Simulation summary

Calculations on a surface O atom (bonded to H and Si, and to Hf of the adsorbate; donating an H bond to O; 2.8 Å below the adsorbate-free surface's top heavy atom; one of 2 alike) beside intact adsorbed HfCl4 on TMS-silylated amorphous SiO2 with 2.1 O-SiMe3 and 2.1 OH per nm² (coverage 0.69 per nm²) with r2SCAN+rVV10 (remark: one small patch, and a learned potential made the glass; the surface is metastable, as it has a lower form) yield a bond length O-H of 0.99 Å, a bond length O-Si of 1.63 Å, a bond length O-Hf (to the adsorbate) of 2.36 Å and a hydrogen-bond length from H to its acceptor (donated to O) of 1.70 Å.